## InGaZnO4 (P2/m), vacancy of O next to a vacancy of Zn, with its cations ordered, on the O site with 2 Ga + 2 Zn neighbours at a mean 1.99 Å, net spin 1 μB at charge +1 and 0 μB at charge 0
HISS + one-dimensional multiphonon theory with HSE06 coupling results
remark: one charge is never the lowest (negative U); near or past the s-wave limit, so it only shows fast capture; such values missed their lab check badly, and real capture can be far faster
direct multiphonon hole capture cross-section at 300 K, charge state 0: 4.9e-14 cm²

## β-Si3N4 (P6_3/m, #176), substitutional Sb impurity at the N site (SbN), on N bonded to 3 Si at 1.74 Å on average, magnetization 1 μB per cell at charge -1 and 0 μB per cell at charge -2, not the lowest-energy form at charge -2
DD-r2SCAN + one-dimensional multiphonon theory with HSE06 coupling results
remark: it has rearranged away from the named sites; one charge is never the lowest (negative U); such values missed their lab check badly, and real capture can be far faster
σ_n (direct multiphonon, 300 K, q = -1): 1.1e-16 cm²

## 4H-SiC, As–vacancy defect pair (AsSi–VC), on a hexagonal Si lattice site and a quasi-cubic C lattice site, total spin moment 0 μB in the +3 charge state and 1 μB in the +2 charge state
HSE06 + one-dimensional multiphonon theory results
remark: the pair isn't bound at some charges; the repulsion is overstated; such values missed their lab check badly, and real capture can be far faster
direct multiphonon hole capture cross-section at 300 K, charge state +2: 1.7e-19 cm²
direct multiphonon hole capture cross-section at 150 K, charge state +2: 5.6e-21 cm²
direct multiphonon hole capture cross-section at 450 K, charge state +2: 8.5e-19 cm²
direct multiphonon hole capture coefficient at 300 K for the defect in charge state +2: 1.6e-12 cm³/s
E_a of the hole-capture cross-section σ_p(T) around 300 K (initial charge state q = +2): 0.11 eV

## α-quartz SiO2 (P3221), Re on Si's site, net spin 1 μB at charge 0 and 2 μB at charge -1, in a metastable form at charge -1
HISS + one-dimensional multiphonon theory with HSE06 coupling results
remark: from an extrapolated curve; other routes probably dominate; depends on where the coupling is taken; such values missed their lab check badly, and real capture can be far faster
σ_n (direct multiphonon, 300 K, q = 0): 4.3e-19 cm²

## Si-I, vacancy (VSi), spin state with total moment 1 μB for defect charge -1 and 0 μB for defect charge -2
HSE06 + one-dimensional multiphonon theory results
remark: the spin is unsure; one vibration describes it poorly; such values missed their lab check badly, and real capture can be far faster
σ_n (direct multiphonon, 300 K, q = -1): 7.5e-18 cm²
σ_n (direct multiphonon, 150 K, q = -1): 2.5e-19 cm²
σ_n (direct multiphonon, 450 K, q = -1): 2.3e-17 cm²
electron capture coefficient C_n at 300 K by direct multiphonon capture, initial charge state -1: 1.6e-10 cm³/s
E_σ for electron capture near 300 K, initial charge state q = -1: 0.09 eV

## m-HfO2, Al–H defect pair (Al_Hf–H_i), net magnetization 1 μB (q = -1), 0 μB (q = -2), metastable geometry for q = -1
r2SCAN + one-dimensional multiphonon theory with HSE06 coupling results
remark: one charge is never the lowest (negative U); it has rearranged away from the named sites; one vibration describes it poorly; depends on where the coupling is taken; such values missed their lab check badly, and real capture can be far faster
σ_n (direct multiphonon, 300 K, q = -1): 6.6e-20 cm²

## zinc-blende SiGe (F-43m), interstitial Fe, an ordered alloy, net spin 3 μB at charge +1 and 2 μB at charge 0
DD-r2SCAN + one-dimensional multiphonon theory with HSE06 coupling results
remark: from an extrapolated curve; other routes probably dominate; such values missed their lab check badly, and real capture can be far faster
σ_n (direct multiphonon, 300 K, q = +1): 6.5e-22 cm²

## monoclinic Ga2O3, substitutional Te impurity at the O site (TeO), oxygen site having 3 gallium neighbours, mean distance 1.91 Å, excess of spin-up over spin-down worth 1 μB at charge +3 and 0 μB at charge +2
r2SCAN + one-dimensional multiphonon theory with HSE06 coupling results
remark: one charge is never the lowest (negative U); other routes probably dominate; such values missed their lab check badly, and real capture can be far faster
σ_n (direct multiphonon, 300 K, q = +3): 2.3e-21 cm²

## wurtzite GaN (P63mc), Sc on Ga's site next to a vacancy of N, net spin 1 μB at charge +2 and 0 μB at charge +1
HISS + one-dimensional multiphonon theory with HSE06 coupling results
remark: such values missed their lab check badly, and real capture can be far faster
direct multiphonon hole capture cross-section at 300 K, charge state +1: 8.7e-17 cm²

## diamond-cubic Ge, vacancy (VGe), spin state with total moment 2 μB for defect charge -2 and 1 μB for defect charge -3
HISS + one-dimensional multiphonon theory with HSE06 coupling results
remark: the spin is unsure; from an extrapolated curve; other routes probably dominate; such values missed their lab check badly, and real capture can be far faster
σ_n (direct multiphonon, 300 K, q = -2): 3.3e-17 cm²